First-principles data

r²SCAN gives orthorhombic EuKF4 (space group #62) a formation energy per atom of -3.70 eV per atom.

r²SCAN gives monoclinic Ti2MnLi2S6 (space group #12) a formation energy per atom of -1.45 eV per atom.

r²SCAN gives hexagonal beryllium nitride (space group #194) a formation energy per atom of -1.19 eV per atom. In the lab, it shows a formation enthalpy of -571.1 kJ/mol (hexagonal, 298.15 K).

r²SCAN predicts that LaCu2In5 (space group Immm) has a formation energy per atom of -0.29 eV per atom.